* MnFe2PdB2 (Cmm2), (100) in-plane biaxial strain of +1%: PBEsol lattice parameter a 4.270 Å, unit cell dimension b 7.422 Å, lattice parameter c 7.263 Å, D_calc 8.504 g/cc, mean nearest-neighbour distance 2.173 Å, smallest first-neighbour distance of iron 2.102 Å
* ordered In0.25Ga0.25Al0.5N (P3m1): PBEsol lattice parameter a 3.226 Å, lattice parameter c 10.55 Å, D_calc 5.144 g/cc, mean nearest-neighbour distance 1.932 Å
* SbGaNP (Pm), uniaxial strain ε = +1.5% along [001]: PBEsol average volume per atom 18.6 Å³/atom
* ordered Mg0.5Zn0.5Te (P3m1), +2.4% equibiaxial strain in (0001), other strain components zero: PBE+D3 calculated direct gap E_g,dir 1.264 eV